{"formula": "orthorhombic MgAu5Al2", "sg": "Cmmm", "xc": "optPBE-vdW", "remark": "doubtful: the cell and its end members may not have kept one structure", "ΔH_mix relative to Mg3Al (I4/mmm) and Au3Al (I4/mmm) [meV per atom]": -172.8}
{"formula": "tetragonal MgAu2Al", "sg": "I4/mmm", "xc": "HSE06", "remark": "doubtful: it includes the strain energy of another functional's geometry", "ΔH_mix relative to Mg3Al (I4/mmm) and Au3Al (I4/mmm) [meV per atom]": -341.1}